DFT results

Q: What does HSE06 hybrid DFT give for ZrSn3S7Se [P3m1]?
A: The calculated lowest direct bandgap is 1.982 eV and the direction-averaged hole mass m_h (harmonic mean) is 0.529 mₑ.

Task: estimate the PBEsol+DMFT result for Ti2Cu2C [R-3m, rhombohedral] (with the lattice vectors of Ti2Au2C).
Answer: calculated band gap 0.00 eV